DFT results

r2SCAN+rVV10, against HSE06's band edges run on Li3TeF [Pm-3m], interstitial H atom (H_i) finished: donor depth below Ec = 2.07 eV, energy of the defect's acceptor level (E_VBM = 0) = 1.53 eV, deepest defect level measured from the nearest band edge = 1.53 eV, ΔE_form(H_i, q = +1) at the VBM = 1.14 eV
r2SCAN+rVV10, against HSE06's band edges run on BC2N [Pmm2], interstitial H atom (H_i) finished: donor depth below Ec = 1.81 eV, energy of the defect's acceptor level (E_VBM = 0) = 2.95 eV, deepest defect level measured from the nearest band edge = 1.81 eV, ΔE_form(H_i, q = +1) at the VBM = 2.63 eV
r2SCAN, against HSE06's band edges run on Cu2InAlSe3S [P1], Ni substitutional on Cu (Ni_Cu) finished: donor depth below Ec = 0.85 eV, deepest defect level measured from the nearest band edge = 0.74 eV
r2SCAN, against HSE06's band edges run on Ge5SiAs4 [C2/m], In on Ge's site finished: donor depth below Ec = 1.69 eV, In acceptor level above the valence band maximum = 0.59 eV, deepest defect level measured from the nearest band edge = 0.59 eV
r2SCAN+rVV10, against HSE06's band edges run on HfOSe [P213], N on O's site finished: donor depth below Ec = 3.01 eV, depth of the impurity acceptor level above the top of the valence band = 0.50 eV, deepest defect level measured from the nearest band edge = 0.50 eV
r2SCAN, against HSE06's band edges run on HoZnPO [P4/nmm], interstitial H atom (H_i) (remark: 4f levels left out) finished: donor depth below Ec = 0.97 eV, deepest defect level measured from the nearest band edge = 0.97 eV, energy of the defect's acceptor level (E_VBM = 0) = 1.02 eV
r2SCAN, against HSE06's band edges run on NaTl7U2O10 [P1], N substitutional on O (N_O) finished: donor depth below Ec = 1.99 eV, energy of the defect's acceptor level (E_VBM = 0) = 0.71 eV, deepest defect level measured from the nearest band edge = 0.71 eV
r2SCAN, against HSE06's band edges run on PbBr2 [Pca21], Se on Br's site finished: donor depth below Ec = 2.35 eV, depth of the impurity acceptor level above the top of the valence band = 1.10 eV, deepest defect level measured from the nearest band edge = 1.10 eV
r2SCAN+rVV10, against HSE06's band edges run on Pb3Ir2Te3 [R-3], interstitial H atom (H_i) finished: donor depth below Ec = 0.09 eV, energy of the defect's acceptor level (E_VBM = 0) = 0.44 eV, deepest defect level measured from the nearest band edge = 0.09 eV, ΔE_form(H_i, q = +1) at the VBM = 1.03 eV
r2SCAN, against HSE06's band edges run on CaYMgNbO6 [P21], interstitial Cl finished: donor depth below Ec = 3.23 eV, energy of the defect's acceptor level (E_VBM = 0) = 2.52 eV, deepest defect level measured from the nearest band edge = 2.52 eV
r2SCAN, against HSE06's band edges run on CaAl2Si2As2 [R-3m], interstitial H atom (H_i) finished: donor depth below Ec = 0.69 eV, energy of the defect's acceptor level (E_VBM = 0) = 0.06 eV, deepest defect level measured from the nearest band edge = 0.06 eV, ΔE_form(H_i, q = +1) at the VBM = 1.44 eV
r2SCAN, against HSE06's band edges run on BaGeSi5N8 [Pmn2_1], B substitutional on Si (B_Si) finished: donor depth below Ec = 3.45 eV, energy of the defect's acceptor level (E_VBM = 0) = 1.63 eV, deepest defect level measured from the nearest band edge = 1.63 eV
r2SCAN+rVV10, against HSE06's band edges run on Cu2GaBTe4 [I-4], interstitial H atom (H_i) finished: donor depth below Ec = 1.48 eV, energy of the defect's acceptor level (E_VBM = 0) = 0.07 eV, deepest defect level measured from the nearest band edge = 0.07 eV, ΔE_form(H_i, q = +1) at the VBM = 1.53 eV
r2SCAN, against HSE06's band edges run on ZnGa2SiN4 [Pmn2_1], C substitutional on N (C_N) finished: donor depth below Ec = 3.67 eV, depth of the impurity acceptor level above the top of the valence band = 1.66 eV, deepest defect level measured from the nearest band edge = 1.66 eV
a hydrogen-like model (on r2SCAN's band mass) run on calcium indate (CaIn2O4) [Fd-3m], interstitial H atom (H_i) (remark: a hydrogen-like estimate) finished: donor depth below Ec = 0.05 eV, deepest defect level measured from the nearest band edge = 0.05 eV
r2SCAN+rVV10, against HSE06's band edges run on AgBe2InTe4 [I-4], interstitial H finished: donor depth below Ec = 0.80 eV, energy of the defect's acceptor level (E_VBM = 0) = 0.83 eV, deepest defect level measured from the nearest band edge = 0.80 eV, ΔE_form(H_i, q = +1) at the VBM = 1.14 eV